First-principles data

* melilite-type Sr$_{2}$MgSi$_{2}$O$_{7}$ (101): DFT-r2SCAN surface energy 1.07 J/m2
* AlB2-type TiB$_{2}$ (11$\bar{2}$2): DFT-r2SCAN surface energy 3.43 J/m2